DFT results

Compound; Space group; Case; expt.; Method; Remark; Result
Sc4C3; I-43d; -; -; DD-PBE0; -; "calculated widest gap near the Fermi level 0.651 eV; calculated gap between filled and empty levels 0.651 eV"
LiEuO2; Pnma; -; -; HSE06; -; net magnetic moment 1.50 μB per atom
L12 PtCu3; -; -; a = 3.682 Å (ordered Cu3Au type); PBEsol; -; lattice constant a 3.667 Å
IrNiSi(110) slab; F-43m; slab thickness = 3.8 Å; -; BLYP; doubtful: it includes the strain energy of another functional's geometry; surface energy 1.47 J/m²
CaBiS2Br(100) slab; C2/m; slab thickness = 13.2 Å; -; HSE06; -; surface energy 0.30 J/m²
NaFeH3; P63/mmc; -; -; PBEsol; -; volume 9.9 Å³ per atom
CaLaAuCu; F-43m; Eu substituting for Ca, 1 in 8; -; r2SCAN; -; "density of states within about 0.4 eV of the Fermi level 0.740 states/eV per atom; spin polarisation near the Fermi level 11.91 %; net spin moment of the cell 7.089 μB; largest spin moment on one atom 6.884 μB"
K2Pb2Ge2O7; P-3; -; -; r2SCAN; -; "calculated widest gap near the Fermi level 3.504 eV; calculated gap between filled and empty levels 3.504 eV"
CsRbBi2S4(100) slab; C2; slab thickness = 7.8 Å; -; LDA; -; calculated band gap 1.73 eV
Cs2AgCl7; I4/mmm; -; -; PBEsol; -; bulk modulus 15 GPa
Cu2HgSnS4; I-42m; selenium substituting for tin, site fraction 1/5; -; HSE06; doubtful: it includes the strain energy of another functional's geometry; substitution energy 3.45 eV
TiPt7; I4/mmm; (100) surface, 7.8 Å film; -; MACE-MPA-0 (machine-learned potential); -; surface energy 2.11 J/m²